First-principles data

| Crystal | Space group | System | Functional | Nearest-neighbour distance d_NN of Fe (neighbour: P), charge 0 [Å] | Displacement of Fe from the lattice site in charge state 0 [Å] | Nearest-neighbour distance d_NN of Fe (neighbour: P), charge -1 [Å] | Displacement of Fe from the lattice site in charge state -1 [Å] | Nearest-neighbour distance d_NN of Fe (neighbour: P), charge -2 [Å] | Displacement of Fe from the lattice site in charge state -2 [Å] |
|---|---|---|---|---|---|---|---|---|---|
| ordered In₀.₅Al₀.₅P | P4̄m2 | Fe on the Al site | DFT-r2SCAN | 2.35 | 0.00 | 2.35 | 0.00 | 2.32 | 0.01 |